Calculated properties

c-In2O3, Sr incorporated on the In sublattice, indium site of S6 point symmetry, defect with charge -1 e
functional: r2SCAN
off-center displacement of Sr: 0.00 angstrom